Simulation summary

| Formula | Symmetry | System | Functional | Remark | Result |
|---|---|---|---|---|---|
| gaseous V(NEtMe)4 | - | name: tetrakis(ethylmethylamido)vanadium | ωB97M-V//ωB97X-D3(BJ) | - | energy of the optimised cation relative to the vertically ionised molecule -0.92 eV |
| (0001)-oriented α-Al2O3 with a hydroxylated surface (15.3 bridging OH sites/nm²) | - | band of the O-H stretch of OH bonded to two Al (one mode per cell) at the reacting site after the step O-H* + Hf(MeCp)2Me(OMe) → O-Hf(MeCp)2(OMe)* + CH4, 1.4 nm² cell | PBEsol | such values missed their lab check in r2SCAN+rVV10; the product may have lower forms | ω_harm 3659 cm^-1 |
| gaseous BH2(OEt) | - | name: ethoxyborane | ωB97M-V without VV10//ωB97X-D3(BJ) | - | net dipole moment 1.78 D |
| Ru | P63/mmc | dissolved Si | r2SCAN | this method missed its lab check on differences between solutes | equilibrium vacancy-mechanism diffusion activation energy Q, measured from its lowest-energy site 4.26 eV |
| Zr(CH3)2 adsorbed on Si-terminated ZrSi2(021) (axes c < a < b) | - | - | RPBE//rev-vdW-DF2 | the same calculation in rev-vdW-DF2 missed its lab check | E_form (ref. Zr(s), CH4(g), H2(g)) 0.73 eV |
| two-atom system of uncharged H and Ta in free space | - | lowest electronic state found | scalar-relativistic r2SCAN | - | energy of the second-lowest electron configuration found relative to the lowest at r = 1.4 Å 0.22 eV |
| tetragonal TaNi3 | - | - | r2SCAN with spin–orbit coupling | not checked against measurements | AFS (sum of spin-up and spin-down) 22.8 Å⁻²; average Fermi velocity 5.07 ×10⁵ m/s; Fermi-level DOS per atom 0.369 states/(eV atom) |
| electron-attachment-induced cleavage of vapor-phase ReCl4 into neutral ReCl3 and the atomic chlorine anion | - | - | B2GP-PLYP-D3(BJ)//ωB97X-D3(BJ) | not checked against measurements | thermodynamic threshold energy at 0 K -0.18 eV |
| monoclinic InGaZnO4 | P2/m | migration of the Fe interstitial, with its cations ordered, path: the lowest for long-range travel along one line, charge +2 | HSE06 | a rival form or path lies close; not checked against measurements | migration volume (positive if pressure raises the barrier) -2.4 Å^3 |
| amorphous SiO2 (OH/Si = 1/6, modeled as Si36O75H6) | - | one Ar atom, at one cell's lowest site, centred 3.19 Å from the nearest atom of the undisturbed glass, closest contact Ar to O 3.23 Å | r2SCAN on r2SCAN+rVV10 geometries | not checked against measurements; the glass is a bond-switching model | dissolution energy (referenced to the free gas, negative if favorable) -0.04 eV |
| (110) surface of molybdenum carrying 3.6 Br per nm² on the terrace | - | etch step *MoBr2 + *Br → MoBr3(g) (the Mo is an adatom, and takes Br from the terrace), 1.12 nm² cell | rev-vdW-DF2//r2SCAN+rVV10 | not checked against measurements; other bonds change too; the open-shell product is less sure | energy of reaction with the products at infinite separation 6.38 eV; desorption energy of the volatile product 5.91 eV; desorption energy of the gaseous product from its lowest adsorbed form found 5.97 eV |
| GaMe3 adsorbed on hydroxylated anatase TiO2(001), with 4.7 terminal OH per nm² | - | coverage 0.78 per nm², intact | r2SCAN+rVV10 | the real surface's reconstruction is left out | net QTAIM charge of the adsorbate -0.01 e; VL shift upon adsorption 0.05 eV |